When Sr,Mo-codoped polar orthorhombic HfO2 (Pca2₁) with 6.25% Sr and 6.25% Mo on the cation sites (σ = 0, Hf28Sr2Mo2O64 SQS (one configuration), lowest path found for P reversal of 32 f.u., no constraint on the path) is calculated with DFT (LDA) (remark: not checked against measurements; the saddle is unconfirmed), the switching barrier is 19.1 meV per formula unit.

We ran r²SCAN+rVV10 on the band of the antisymmetric Mo-C stretch of C bonded to Mo and O (mixed with the skeletal bend at C bonded to Mo and O; skeletal bend at Mo bonded to five C and O; 3 modes per cell) at the reacting site after the step Mo(CO)6 → Mo(CO)5* + CO on Q³ α-cristobalite SiO2(101) surface (4.9 SiOH nm⁻²) (1.6 nm² supercell) (remark: the product may have lower forms) and found that its mean length of the stretching bonds is 2.052 Å and its Cartesian force constant between the bond's two atoms (along the bond) is 3.9 eV/Å².

We ran DFT (r2SCAN) on an O atom (bonded to 2 Ga and 1 Zn at 1.86 to 2.06 Å) in amorphous oxide of Ga and Zn in the atomic ratio 1:5 (quenched structure 7, no defects) (remark: such values missed their lab check; a learned potential made the glass) and found that its quadrupole coupling C_Q of ¹⁷O is 4.70 MHz and its field-gradient asymmetry η is 0.80.

We ran RPBE//r²SCAN+rVV10 on the etch step (*Si)SiF3 + Cl(g) → *Si• + SiClF3(g) (Cl• breaking the last Si-Si back bond; once the site has reacted with 2 F2) on Si(110) covered by 1 ML F (one per top Si atom) (surface unit cell of 1.25 nm²) (remark: not checked against measurements) and found that its desorption energy of the gaseous product is -0.53 eV.

We ran PBEsol ΔSCF on r²SCAN+rVV10 geometries on a surface Hf atom (bonded to 6 O, and to O of the adsorbate; 1.3 Å below the adsorbate-free surface's top heavy atom) beside reacted SiMe3(OH) (split into C3H9OSi (on Hf) and H (on O)) on bare monoclinic HfO2(-111) (coverage 0.76 per nm²) (remark: its lab check passed, but had no case like this; its calibration, in a metal, may not carry over; other products may be lower; less sure for a transition metal in a compound) and found that its core-level Hf 4f7/2 binding energy (from the vacuum level of the adsorbate-free surface, calibrated to one measured line) is 20.98 eV.

We ran rev-vdW-DF2 on the reaction Pt(CH2CHCH2)2* → Pt(CH2CHCH2)(CH2CHCH)* + H* on Si-terminated PtSi(011) (axes b < a < c) precovered with 3.8 N(CH3)2 per nm² (1.58 nm² cell) (remark: this method missed its lab check on clean surfaces' barriers; it binds differently on the clean surface) and found that its energy of the transition state less that on the clean surface, both relative to the gas is 2.53 eV.

When a neutral Se atom on P's site in adsorbate-free InP(001) in the 2×4 mixed-dimer structure (surface cell area 2.77 nm²) is calculated with rev-vdW-DF2//r²SCAN+rVV10 (remark: r2SCAN+rVV10 missed its lab check; the reference's carrier lies at the surface, so it depends on that one's depth), the segregation energy from the seventh atomic layer to the top atomic layer (negative if favourable) is -0.67 eV, the segregation energy from the seventh atomic layer to the third atomic layer (negative if favourable) is -0.43 eV and the segregation energy from the seventh atomic layer to the fifth atomic layer (negative if favourable) is -0.09 eV.

We ran rev-vdW-DF2 on the reaction AlH(dmap)* → AlH* + dmap* on Al/Cu-terminated η2-CuAl(001) (axes b < c < a) (dmap: 1-dimethylamino-2-propoxide) and found that its Al-O distance in the transition state (breaking bond) is 2.59 Å, its magnitude of the transition state's imaginary frequency (rigid slab) is 68 cm-1, its net Bader charge on the adsorbate in the transition state is -1.00 e and its zero-point correction to the forward barrier is -0.06 eV.

When an O atom (bonded to 1 In, 1 Ga and 1 Zn; 2.73 Å from the defect) at an O vacancy holding one H (charge -1; as H on metal; the missing O was bonded to 1 In, 2 Ga and 1 Zn; nearest metals Ga at 1.5 Å, Zn at 1.7 Å, In at 2.4 Å, Ga at 2.5 Å and Ga at 2.9 Å) in amorphous InGaZnO4 is calculated with DFT (r2SCAN) (remark: such values missed their lab check; a learned potential made the glass; it may ionize in a larger cell; metals trap two of the electrons, and in HSE06 such forms are almost never as stable as charge +1), the quadrupole coupling C_Q of ¹⁷O is 5.27 MHz and the field-gradient asymmetry η is 0.44.

When the aqueous cleavage of the Si-Si bond of Si(OH)3-SiH2PH2 (a cluster model of phosphorus-doped silicon) by water (3 additional explicit water molecules, pure water, associative mechanism) is calculated with ωB97M-V/SMD//B3LYP-D4 (remark: this method missed its lab check; the change with temperature is unreliable), the Gibbs energy barrier at 80 °C (largest rise from the reactants or any minimum reached first) is 104.7 kJ/mol, the log10 of the Eyring rate per bond in s⁻¹ (80 °C, in pure water) is -2.6, the Gibbs energy barrier at 160 °C (largest rise from the reactants or any minimum reached first) is 119.7 kJ/mol and the log10 of the Eyring rate per bond in s⁻¹ (160 °C, in pure water) is -1.5.

We ran hybrid DFT (HSE06) on a Si vacancy with added 2 H near the interface of pseudomorphic Si0.5Ge0.5 on Si(001) (3.4 Å from interface 1 on the Si side) (remark: one site in one model; shallow levels aren't counted) and found that its stable charge with the Fermi level at the VBM of Si0.5Ge0.5 is 0.00 e and its stable charge with the Fermi level at the CBM of Si0.5Ge0.5 is -1 e.

We ran hybrid DFT (HSE06) on a Ga vacancy holding 3 added H near the Al2O3-on-GaN(0001) interface (depth 0.8 Å in the GaN, Ga-polar (0001) face against Al2O3, interface 1) (remark: one site in one model; includes a wider rearrangement of the stack; not checked against measurements) and found that its binding energy (positive if bound) relative to 3 free H atoms (Fermi level at the CBM of GaN) is 9.58 eV.